Simulation summary

r2SCAN+rVV10//rev-vdW-DF2 predicts that the reaction H2O2* → OOH* + H* on Ir(111) precovered with 1.9 (EtCp) per nm² (1.61 nm² cell) (remark: the same calculation in rev-vdW-DF2 missed its lab check on clean surfaces' barriers; an adsorbed state may be short-lived) has a reverse activation barrier from the separately adsorbed products of 0.46 eV.
optB88-vdW//rev-vdW-DF2 gives the reaction HCOOH* → COOH* + H* on Mo(321) precovered with 9.0 CO per nm² (1.11 nm² cell) (remark: the same calculation in rev-vdW-DF2 missed its lab check on clean surfaces' barriers; the layer rearranges into a higher form than its reference, and a lower one may exist; the layer has a lower arrangement that the search missed; the search may have missed a lower arrangement of the layer) a reverse activation barrier from the separately adsorbed products of 0.88 eV.
r2SCAN+rVV10//rev-vdW-DF2 gives the reaction SiH2I2* → SiHI2* + H* on Si-terminated MnP-type RhSi(011) (axes b < a < c) precovered with 4.4 CH2CHCH2 per nm² (slab cell with a surface area of 1.58 nm²) (remark: the same calculation in rev-vdW-DF2 missed its lab check on clean surfaces' barriers; the layer rearranges into a higher form than its reference, and a lower one may exist; the barrier may be too low, as DFT didn't follow the whole path) a reverse activation barrier from the separately adsorbed products of 2.13 eV.